At the r2SCAN meta-GGA level, an N vacancy with added O near the Al₂O₃/GaN(0001) interface (6.2 Å deep in GaN, interface 2, N-face (0001̄) GaN/Al₂O₃) (remark: one site in one model; shallow levels aren't counted) shows a q (E_VBM ≤ EF ≤ E_CBM, GaN) of 1 e.
According to r2SCAN meta-GGA, Si_Ga near the interface of the Si₃N₄-capped polar faces of GaN (1.5-Å depth in GaN relative to interface 2, (0001̄) (N-polar) GaN face adjoining Si₃N₄, bonded to 4 N atoms) (remark: one site in one model; shallow levels aren't counted) has a q (E_VBM ≤ EF ≤ E_CBM, GaN) of 1 e.
According to r2SCAN meta-GGA, a Ga dangling bond (backed by three N) with Zn in place of the Ga near the interface of SiO2 on the polar faces of GaN (0.7 Å into the GaN from interface 1, the Ga face, (0001), of GaN against SiO2) (remark: one site in one model; shallow levels aren't counted) has a q (E_VBM ≤ EF ≤ E_CBM, GaN) of 0.00 e.